Calculated properties

crystal & space group & case & functional & remark & result \\
\hline
Sb2Se2Te & R-3m & - & r2SCAN+D3(BJ) & - & calculated widest gap near the Fermi level 0.544 eV; calculated gap between filled and empty levels 0.544 eV \\
PtPdAgB & R3m, No. 160 & - & mBEEF & - & density of states within about 0.4 eV of the Fermi level 0.229 states/eV per atom \\
ferrous pseudobrookite (FeTi$_{2}$O$_{5}$) & - & (001) surface, d$_{slab}$ = 20.0 Å & HSE06 & - & net moment 0.5 μB per atom \\
Rb$_{2}$CdSn & Cmcm, No. 63 & - & HSE06 & - & calculated band gap 0.5 eV \\
MgVGe(100) slab & P4/nmm, No. 129 & d$_{slab}$ = 5.7 Å & r2SCAN & doubtful & net moment 0.3 μB per atom \\
Co3Zn2Ge2 & - & (0001) film, about 13 Å thick (on the ordered crystal's own axes), with Hg for the outermost Zn & LDA & - & density of states within about 0.2 eV of the Fermi level 0.707 states/eV per atom \\
Li$_{2}$MgI$_{4}$ & Cmmm, No. 65 & Te on the I site (5-fold site), 1/16 substitution & HSE06 & - & calculated widest gap near the Fermi level 2.522 eV; calculated gap between filled and empty levels 1.168 eV; net spin moment of the cell 1 μB; largest spin moment on one atom 0.497 μB \\
Sr2Ag3GaAl4 & P-4m2 & neutral Ga interstitial, 30-atom cell, from the pure elements & LDA & doubtful: it includes the strain energy of another functional's geometry & defect formation energy 0.5 eV \\